DFT results

As on Ga's site near the interface of Al2O3 on cation-terminated In0.5Ga0.5As(001), 3.1 Å into the In0.5Ga0.5As from interface 1, the upper cation-terminated (001) face of In0.5Ga0.5As against Al2O3, at a site bonded to 4 As by HISS (remark: one site in one model; shallow levels aren't counted; the defect moves or rebonds away from this site) -> stable defect charge at E$_F$ − E$_V$ = 0, with E$_V$ that of In$_{0.5}$Ga$_{0.5}$As 2 e, lowest-energy charge state with the Fermi level at the In$_{0.5}$Ga$_{0.5}$As CBM 0.00 e